| Formula | Space group | observed | Theory | G-modulus [GPa] | Tensile modulus [GPa] |
|---|---|---|---|---|---|
| Ba2BiF2 | I4/mmm, No. 139 | - | r²SCAN+rVV10 | 18 | 48 |
| CdZrTe2I2 | P-3m1 | - | r²SCAN+D4 | 12 | 30 |
| PbSnS2 | P21/m | - | r²SCAN+rVV10 | 20 | 50 |
| Rb2FeGeO4 | I-4, No. 82 | - | r²SCAN+U | 29 | 74 |
| NiCu2Zn | P4/mmm, No. 123 | - | r²SCAN | 70 | 184 |
| K3Ge | P1, No. 1 | - | r²SCAN | 2 | 5 |
| RbAuH3 | I4/mmm, No. 139 | - | r²SCAN+rVV10 | 12 | 31 |
| Fe2Ga3N5 | I-4m2, No. 119 | - | r²SCAN | 88 | 228 |
| AgHgCdInS4 | I-4 | - | r²SCAN+rVV10 | 14 | 39 |
| Ni2GaAl | Fm-3m | - | r²SCAN | 67 | 178 |
| MnFeNi8 | P4/m, No. 83 | - | r²SCAN | 91 | 237 |
| Tb2GeH3 | Cmcm, No. 63 | - | r²SCAN | 57 | 140 |
| Cs2TlP7 | Cm | - | r²SCAN+rVV10 | 6 | 16 |
| LuGaO3 | P63cm, No. 185 | - | r²SCAN | 87 | 225 |
| Pb3Sn2 | Cmcm, No. 63 | - | r²SCAN | 11.9 | 32.7 |
| double perovskite Sr2AlTaO6 | Fm-3m, No. 225 | - | r²SCAN | 119 | 295 |
| V2TcFe | Fm-3m, No. 225 | - | r²SCAN | 106 | 263 |
| LiAl5S8 | Pmma, No. 51 | - | r²SCAN | 44 | 112 |
| Y4Sb3Te3 | P4mm, No. 99 | - | r²SCAN+rVV10 | 33 | 80 |
| Ta2W3Si10 | I4/mmm | - | r²SCAN+rVV10 | 190 | 442 |
| Co3P | P4/nmm, No. 129 | - | r²SCAN | 112 | 287 |
| ZnNi2O4 | I41/a, No. 88 | - | r²SCAN+U | 69 | 185 |
| Ta2N | P-3m1, No. 164 | Ta2N (P63/mmc): Young's modulus = 350 GPa (as-sputtered, less dense than annealed film, on sapphire, nanoindentation) | r²SCAN | 120 | 316 |
| B3AsSe2 | R3m, No. 160 | - | r²SCAN+rVV10 | 41 | 100 |
| Zr2B2N | P-6m2, No. 187 | - | r²SCAN | 181 | 434 |
| Er2VO5 | Pnma, No. 62 | - | r²SCAN+U | 76 | 195 |
| GeO2 | I-42d | GeO2 (amorphous, glass): Young's modulus = 43.3 GPa; GeO2 (rutile, P42/mnm): shear modulus = 150.9 GPa (293 K, Hill average of single-crystal elastic constants, ultrasonic pulse) | r²SCAN | 19 | 47 |
| Cu2SnSe2Br2 | R-3m | - | r²SCAN | 10 | 26 |
| CaDy3Ni6P6O2 | P4mm, No. 99 | - | LDA | 69 | 177 |
| Pd2PtCd2In | Pmc21, No. 26 | - | r²SCAN | 24 | 68 |
| HgWS2 | P-3m1, No. 164 | - | r²SCAN+rVV10 | 25 | 65 |
| Gd5Sc3O12 | P1, No. 1 | - | r²SCAN | 63 | 166 |